First-principles data

Within r2SCAN, the Al_{Zr}-Ti_{Hf} complex in Hf1 O4 Zr1 [#7] (polar orthorhombic phase, Hf and Zr in alternate (001) planes, charge -1, atom: O with 1 Ti at 1.89 Å, 1 Zr at 2.06 Å and 1 Hf at 2.17 Å, 1.9 Å from the defect) is found to have a Bader charge of O (ground state) of -1.22 e and a change in the Bader charge of O (from the perfect crystal) of 0.12 e.
Within ωB97M-V/SMD//B3LYP-D4, the aqueous In(OH)2(H2O)-AsH2 + HF reaction (In–As cleavage, InAs cluster model) (1 further explicit water, etchant at 1 mol/L, a path on which the metal first binds the new group) (remark: this method missed its lab check; includes the metal's uptake of water; the metal may hold too few waters) is found to have a Gibbs energy of the reactant complex relative to the separated reactants (25 °C) of -14.3 kJ/mol, a Gibbs energy of the first transition state relative to the separated reactants (In-F forms and H transfer, 25 °C) of 13.7 kJ/mol, a Gibbs energy of the first intermediate relative to the separated reactants (with the bond whole and a new group other than water on the metal, 25 °C) of -31.5 kJ/mol, a Gibbs energy of the second transition state relative to the separated reactants (3 H transfers, 25 °C) of 72.1 kJ/mol, a Gibbs energy of the second intermediate relative to the separated reactants (with the bond whole and a new group other than water on the metal, 25 °C) of 20.7 kJ/mol and a Gibbs energy of the third transition state relative to the separated reactants (In-As breaks, 25 °C) of 21.4 kJ/mol.
The Pt_{i} defect in C-type Sc2O3 was studied in DD-RSH-CAM (remark: the guest may have taken a host atom's site), where its distance from the Pt atom to its nearest neighbour, O (charge -2) equals 2.30 Å.
Within r2SCAN + Landauer transport, Ru substituting for Ni at the Σ3 (111)[1-10] symmetric tilt grain boundary in CsCl-type NiAl (3.52 solute atoms per nm²) (remark: this method missed its lab check on pure metals' clean boundaries; may not be converged) is found to have a specific resistance added to the clean boundary's of 0.204 fΩ m², a specific resistance of 0.903 fΩ m², a mean electron reflection probability of 49.4 % and a Landauer conductance per area of 0.5470 ×10¹⁵ S/m².
A recoiling As atom in As2 Ga1 In1 (CuAu-ordered zinc blende structure, bonded to 2 Ga and 2 In, 144-atom cell at 0 K, kicked along [1 -0.15 -0.7], 42° from pointing at a bonded neighbour, on a line that passes 1.1 Å from the As atom 4.2 Å ahead, one trajectory after a recoil of 15.7 eV) was studied in r2SCAN molecular dynamics, where its distance of the struck atom from its site (at 676.29 fs) equals 5.26 Å and its distance of the struck atom from its site (at 1013.79 fs) equals 5.18 Å.
Within r2SCAN on HSE06 geometries, the O_{N}-S_{N} complex in B1 N1 [#216] (charge +1, spin 1/2, about Cs symmetry, nucleus: B with 3 N at 1.53 to 1.54 Å and 1 S at 1.79 Å, 2.95 Å from the atom with the most spin, mean of 2 alike) (remark: this charge is never the stable one) is found to have a quadrupole coupling eQVzz/h of ¹¹B of 0.89 MHz and a net spin on the atom (in its Voronoi cell) of 0.019 electrons.
N2O* dissociation to NO* and N* on the Mo(110) surface at a Cp precoverage of 2.3 nm⁻² (1.75 nm² cell) was studied in r2SCAN+rVV10//rev-vdW-DF2 (remark: not checked against measurements; an adsorbed state may be short-lived; it may split as it lands), where its reaction energy (each species adsorbed separately) equals -2.18 eV.
C_Hf point defect close to the interface of amorphous HfO2 on amorphous SiO2 (0.1 Å into the amorphous SiO2 from interface 2, at a site bonded to 7 O) was studied in r2SCAN (remark: one site in one model; includes a wider rearrangement of the stack; not converged with the cell's size; the same calculation in HSE06 missed its lab check), where its transition level above valence band of amorphous HfO2 (0/-2) equals 2.91 eV and its transition level above valence band of amorphous HfO2 (-2/-4) equals 3.86 eV.
Within PBEsol on HSE06 geometries, the Ga_{Si}-Mg_{Si} complex in 4H-SiC (4H polytype, charge -1, spin 1, on the hexagonal site of Si and the quasi-cubic site of Si, about C1 symmetry, nucleus: Ga with 4 C at 1.98 to 1.99 Å, part of the defect, 1.98 Å from the atom with the most spin) (remark: the ground state is unsure) is found to have a quadrupole coupling eQVzz/h of ⁶⁹Ga of 6.38 MHz and a net spin on the atom (in its Voronoi cell) of 0.010 electrons.
Within PBEsol ΔSCF on r2SCAN geometries, the Hf_{Al}-N_{O} complex in rhombohedral LaAlO3 [#167] (charge 0, atom: O with 1 Al at 1.84 Å, 1 Hf at 2.04 Å and 4 La at 2.47 to 3.05 Å, 2.0 Å from the defect) (remark: such values missed their lab check) is found to have a core-level O 1s binding-energy shift (relative to the perfect crystal) of 0.16 eV.
H interstitial in amorphous In-Mg-Zn-O (In:Mg:Zn = 3:1:2) (mean over sites, Fermi level at the conduction band minimum, against ½H2) was studied in HSE06 (remark: a learned potential made the glass; not checked against measurements), where its formation energy (charge +1) equals -0.84 eV and its formation energy (charge -1, counting only the hydride at -1) equals 1.14 eV.
The reaction H(g) → H(surface) on bare Co(0001) following hydrogen adsorption, 9.5 × 10¹⁴ cm⁻² H added (0.63 nm² cell) was studied in r2SCAN+rVV10 (remark: this method missed its lab check), where its mean reaction energy (from zero up to this coverage) equals -2.95 eV.